| compound | space group | system | theory | result |
|---|---|---|---|---|
| RbCrS2 | R3m | +1% biaxial strain in the (10-10) plane | HSE06 | mean atomic volume 22 Å³ per atom |
| TiW3 | Pm-3n | - | HSE06 | calculated band gap Eg 0.0 eV |
| Rb3NbO4 | Imm2 | - | r2SCAN | electron band mass 0.59 mₑ |
| V2SSeTe2 | P3m1 | - | rVV10 | incompressibility 33 GPa |